Calculated properties

With HSE, we obtain for a neutral hydrogen interstitial defect (H_i) in Ge5Te6 (space group C2/m) (33-atom simulation cell) a mean density of states in a window of roughly ±0.4 eV centred on EF of 0.339 states/eV per atom. Calculations on a neutral Mg-on-Pd antisite in Mg4PdAg2 (space group R-3m) (28-atom cell) with optB88-vdW yield a mean density of states in a window of roughly ±0.4 eV centred on EF of 0.302 states/eV per atom. With WC, we obtain for a copper atom occupying a palladium lattice site (Cu_Pd) (site 1 of 4) in MoPd9Ag2 (space group P4/mmm) (substituted fraction x = 1/18) a mean density of states in a window of roughly ±0.4 eV centred on EF of 0.950 states/eV per atom. Calculations on a bromine atom occupying a selenium lattice site (Br_Se) (site 5 of 5) in ordered TaPtSe2.5Te1.5 (space group P3m1) (substituted fraction x = 1/20) with HSE06+D3(BJ) yield a mean density of states in a window of roughly ±0.4 eV centred on EF of 0.348 states/eV per atom. With vdW-DF3-opt2, we obtain for Sr2IrAuIn4 (space group Amm2) a mean density of states in a window of roughly ±0.4 eV centred on EF of 0.484 states/eV per atom. With r2SCAN+SOC, we obtain for Mg2TaPd9 (space group P4/mmm) a mean density of states in a window of roughly ±0.4 eV centred on EF of 0.658 states/eV per atom. With GGA-PBEsol, we obtain for a phosphorus atom occupying a sulfur lattice site (P_S) (site 1 of 3) in ordered In3Se1.5S2.5 (space group R3m) (substituted fraction x = 1/10) a mean density of states in a window of roughly ±0.4 eV centred on EF of 0.183 states/eV per atom. Calculations on MAX-phase Nb2GaC with rMS-RPBEl yield a mean density of states in a window of roughly ±0.4 eV centred on EF of 0.395 states/eV per atom.